Calculated properties

BaAgIn4 in #63 by r²SCAN -> interband ε2 (0.5 eV) 111, interband ε2 (0.75 eV) 77, interband ε2 (1 eV) 61, interband ε2 (1.25 eV) 46, interband ε2 (1.5 eV) 31, interband ε2 (2 eV) 17
Rb3ScBi2 in #72 by HSE -> theoretical least direct gap 0.91 eV, theoretical band gap with spin-orbit coupling 0.73 eV, theoretical least direct gap with spin-orbit coupling 0.73 eV